compound; space group; case; theory; remark; ⁵¹V HFC tensor eigenvalue with the smallest absolute value [MHz]; ⁵¹V principal hyperfine parameter Aii of intermediate magnitude [MHz]; ⁵¹V principal hyperfine parameter Aii of greatest magnitude [MHz]; core-polarization contribution to the isotropic ⁵¹V hyperfine coupling constant [MHz]
tetragonal SrTiO3; I4/mcm; vanadium (V, which isn't a vacancy) on Ti's site, charge -1, spin 1, about C1 symmetry, nucleus: V with 6 O at 1.96 to 2.03 Å, part of the defect and with the most spin; HSE06; "transition-metal guests' couplings missed their lab check; some of the distortion may be the host's own; the orbital term is left out, and may be large"; -25.9; -172; -177; -225
4H-SiC; -; antisite silicon on the carbon sublattice paired with vanadium substituting for silicon, 4H polytype, charge -1, spin 1, on the quasi-cubic site of C and the quasi-cubic site of Si, about C3v symmetry, nucleus: V with 4 C at 2.00 to 2.42 Å and 4 Si at 2.28 to 2.65 Å, part of the defect and with the most spin; HSE06; "transition-metal guests' couplings missed their lab check; the orbital term is left out, and may be large"; 22.2; -95.9; -95.9; -209